| Formula | Space group | System | Theory | Remark | Calculated band gap [eV] | experiment |
|---|---|---|---|---|---|---|
| Ca2MnO3 | Immm, orthorhombic | with the lattice vectors of Ca2CuO3 | DFT-PBEsol | - | 0.00 | - |
| Hf3Rh2Pt | P4/mmm | - | DFT (LDA) | - | 0.00 | - |
| Al6PAs5 | C222, orthorhombic | biaxially strained by +1.5% in the (001) plane, cell otherwise fixed | DFT-r2SCAN | - | 1.75 | - |
| Ti2Au2InGa3 | Fmmm | - | DFT-HSE06 | - | 0.00 | - |
| InAl3AsSb3 | Cm, monoclinic | - | M06 | - | 1.44 | - |
| B2PSb | R3m, rhombohedral | - | revTPSS | - | 0.26 | - |
| Al3GaSi2O10 | Pnn2, orthorhombic | - | HISS | - | 7.54 | - |
| Ag2CdPbS2Se2 | Fmm2, orthorhombic | - | DFT-PBEsol | - | 0.00 | - |
| TeOCl2 | Pca2_1, orthorhombic | - | HSE06+D3(BJ) | doubtful: it relaxed to a cell whose proportions differ from the given one's by over 8% | 3.81 | - |
| Cd3HgMn2Te6 | P3m1, trigonal | with the lattice vectors of Cd3HgZn2Te6 | GW (G0W0 from r2SCAN) | - | 1.18 | - |
| Zn8S6TeSe | Pm | - | GW (G0W0 from r2SCAN) | - | 3.15 | - |
| α-Zn2V2O7 | - | biaxially strained by +3% in the (001) plane, cell otherwise fixed | DFT-r2SCAN | - | 2.94 | - |
| GeO2 | I-4, tetragonal | - | DD-PBE0 | - | 7.91 | GeO2 (rutile, P42/mnm): band gap = 4.68 eV |
| TaNbWMn | Imm2, orthorhombic | - | DFT-r2SCAN | - | 0.00 | - |
| InGa3P2Sb2 | Amm2, orthorhombic | - | DFT-r2SCAN | - | 0.00 | - |
| CsRbNa2ZrTiO6 | Amm2, orthorhombic | - | DFT-HSE06 | - | 5.30 | - |